Calculated properties

Within r2SCAN, Bi₃AlO₆ (Cmc2₁) is found to have a magnetic moment of 0.00 μ_B/atom. ThW2SiC (Cmcm) was studied in r2SCAN, where its magnetic moment equals 0.00 μ_B/atom. Within r2SCAN+U+rVV10, Cu₃MgFe₂O₈ (R3̄m) is found to have a magnetic moment of 0.36 μ_B/atom. Zr2Al3 (Fdd2) was studied in r2SCAN+rVV10, where its magnetic moment equals 0.00 μ_B/atom.